Computed values

We ran DFT (r2SCAN) on HfZrTi$_2$V$_2$Ru$_2$ [P$\bar{4}$m2, No. 115] (remark: not the ground state) and found that its density of electronic states g(E) within roughly 0.2 eV on either side of the Fermi level is 0.637 states/eV per atom, its spin polarization near the Fermi level is -64.88 % and its largest single-site spin moment (m$_{max}$) is 2.328 μ_B.
We ran DFT (r2SCAN) on intermetallic LaZn$_4$ [Cmcm, No. 63] and found that its density of electronic states g(E) within roughly 0.2 eV on either side of the Fermi level is 0.534 states/eV per atom.